PET-MAD-S 1.6 (machine-learned potential) run on Ga3In2BSb6 (P3m1, #156) (remark: without LO-TO splitting) finished: highest zone-center phonon frequency = 534 cm-1